Calculated properties

When a neutral vacancy on the La sublattice in Au3La2Zn6 in P31m (33-atom supercell) is calculated with DFT-PBEsol, the DOS within ~0.4 eV of EF is 0.536 states/eV per atom. We ran GW (G0W0 from r2SCAN) on CuAlSeTe in I212121 and found that its computed electronic band gap is 1.62 eV. When Au substituting for Pt (site 1 of 2) in D022 VPt3 in I4/mmm (1 in 24) is calculated with DFT-r2SCAN, the energy of substitution is 0.48 eV. We ran DFT-PBEsol on the (100) Ga2IrLaRu surface in I-4m2 (6.5 Å thin film) and found that its surface energy is 1.83 J m⁻². When the (100) Ruddlesden-Popper barium orthostannate surface (8.3 Å thin film) is calculated with rigid-ion Morse (force field), the surface energy is 1.14 J m⁻². When a neutral Cu-on-Ta antisite (8-fold site) in Ta3Ru4Cu in Pmmm (32-atom cell) is calculated with BEEF-vdW, the DOS within ~0.4 eV of EF is 0.507 states/eV per atom. We ran DFT-HSE06 on Mo replacing W in CaWO4 (calcium tungstate) in C2/c (substituted fraction x = 1/4) and found that its computed largest energy gap near the Fermi level is 5.143 eV and its computed energy separation between the highest filled and lowest empty states is 5.143 eV. We ran MS0 on Bi substituting for Pb in PbS in P63/mmc (1 in 18) (remark: doubtful: it includes the strain energy of another functional's geometry) and found that its energy of substitution is 1.12 eV.